Formula & Space group & Functional & Formation energy [eV/atom] \\
\hline
ilmenite-type potassium metaantimonate & - & optB86b-vdW & -1.73 \\
ZnCu$_{2}$SiTe$_{2}$Se$_{2}$ & C2 & r²SCAN & -0.34 \\
Al$_{2}$BeS$_{4}$ & I$\bar{4}$2m & r²SCAN & -1.25 \\
TlLiSe & P4/nmm & r2SCAN+rVV10 & -0.89 \\
CuC3N3H5SBr & P21/c & r2SCAN+rVV10 & -0.12 \\
Nb$_{3}$P & Pm$\bar{3}$n & r²SCAN & -0.50 \\
Sn$_{5}$Co$_{2}$Pr$_{4}$ & C2/m & r²SCAN & -0.63 \\
Mn$_{6}$Sr$_{12}$O$_{23}$ & P$\bar{1}$ & r2SCAN+U & -2.75 \\